DFT results

| Compound | Theory | Remark | Thermochemical threshold at 0 K [eV] |
|---|---|---|---|
| the gas-phase dissociative electron attachment e⁻ + SiMe2(SiH3) → SiMe2 + SiH3⁻ | PBE0-D3(BJ)//ωB97X-D3(BJ) | not checked against measurements | 1.14 |